DFT results

1. double perovskite IrSm₂LiO₆: hybrid DFT (HSE06) electronic permittivity 5.19, refractive index 2.28, birefringence 0.153, reflectance below the gap 0.152, electronic polarisability 16.3 Å³ per formula unit